DFT results

rev-vdW-DF2 gives N2H4 adsorbed on Mo(321) precovered with 9.0 CO per nm² (1.11 nm² cell) (remark: the layer rearranges into a lower form than its reference; the layer has a lower arrangement that the search missed; the search may have missed a lower arrangement of the layer) a shortest bond from adsorbate N to surface Mo of 2.29 Å, a N-H bond length within the adsorbate of 1.03 Å and a N-N bond length within the adsorbate of 1.47 Å.